DFT results

Task: estimate the transition-state theory on HSE06-D3(BJ)//r2SCAN+rVV10 with a ωB97M-V cluster correction result for the reaction GeH3C4H9(g) → GeH2C4H9* + H* (dissociative adsorption) at two bonded surface atoms (bare Si and bare Si) on Si(110) with H termination away from the reaction site (1.25 nm² slab cell) (remark: r2SCAN+rVV10 missed its lab check on barriers).
Answer: log₁₀ of the first-order rate constant for reaction from the adsorbed state, in s⁻¹, at 400 °C 7.4, log₁₀ of the first-order rate constant for reaction from the adsorbed state, in s⁻¹, at 600 °C 8.7, log₁₀ of the first-order rate constant for reaction from the adsorbed state, in s⁻¹, at 800 °C 9.5 and log₁₀ of the first-order rate constant for reaction from the adsorbed state, in s⁻¹, at 1000 °C 10.0

Q: What does transition-state theory on rev-vdW-DF2//r2SCAN+rVV10 give for the reaction O-Si(SiCl3)Cl2* + H2O + H2O → O-Si(SiCl3)Cl(OH)* + HCl + H2O (co-reactant's ligand exchange; following O-H* + Si2Cl6 → O-Si(SiCl3)Cl2* + HCl; the grafted Si is bonded to one O of the surface; SiCl3 = trichlorosilyl) on α-cristobalite SiO2(101) terminated by 4.9 non-geminal single silanol groups per nm² (1.63 nm² slab cell) (remark: r2SCAN+rVV10 missed its lab check on barriers; the products lie above the transition state)?
A: The log₁₀ of the first-order rate constant for reaction from the adsorbed state, in s⁻¹, at 100 °C is 3.3, the log₁₀ of the first-order rate constant for reaction from the adsorbed state, in s⁻¹, at 200 °C is 4.9, the log₁₀ of the first-order rate constant for reaction from the adsorbed state, in s⁻¹, at 300 °C is 5.9 and the log₁₀ of the first-order rate constant for reaction from the adsorbed state, in s⁻¹, at 400 °C is 6.6.

Q: What does transition-state theory on HSE06-D3(BJ)//r2SCAN+rVV10 give for the reaction SiH2* → SiH* + H* (decomposition of an adsorbed fragment; the group's H moves to a surface Si atom that is bonded to its site) bridging neighbouring atoms of two dimers in one row (Si and Si) on otherwise pristine Si(001)-2×1 surface except for one Ge atom located just underneath the site (2.36 nm² slab cell) (remark: r2SCAN+rVV10 missed its lab check on barriers; a state with two lone dangling bonds may have a lower, spin-polarized form)?
A: The log10 of k in 1/s for the activated step at a temperature of 400 °C is 5.7, the log10 of k in 1/s for the activated step at a temperature of 600 °C is 7.4, the log10 of k in 1/s for the activated step at a temperature of 800 °C is 8.5 and the log10 of k in 1/s for the activated step at a temperature of 1000 °C is 9.2.